First-principles data

According to DFT (LDA), a neutral Sn vacancy (V_Sn) in SnGe9Si2 in No. 115 (48-atom cell, μi = μi(pure element)) (remark: doubtful: it includes the strain energy of another functional's geometry) has a formation energy of 2.3 eV.
At the DFT-PBEsol level, a neutral In vacancy (V_In) (site 2 of 3) in Sc2RhIn8 in No. 123 (33-atom cell, μi = μi(pure element)) shows a formation energy of 0.9 eV.
At the DFT-HSE06 level, a neutral native Sr interstitial (Sr_i) in SrCa2YSe4 in No. 10 (32-atom cell, μi = μi(pure element)) (remark: doubtful: it includes the strain energy of another functional's geometry) shows a formation energy of 4.7 eV.
At the r2SCAN+D3(BJ) level, a neutral O interstitial in Rh3Pt in I4/mmm (32-atom cell, Pt-rich) shows a formation energy of 1.5 eV.